First-principles data

Q: What does HSE06 give for the point defect Ir$_{Si}$ (site 1 of 3) in HP2-SiS$_{2}$ (1 out of 12)?
A: The substitutional energy is 3.0 eV.

Q: What does r2SCAN give for Mg$_{4}$Pt$_{5}$Cu (#123)?
A: The lattice parameter a is 2.951 angstrom and the c is 17.25 angstrom.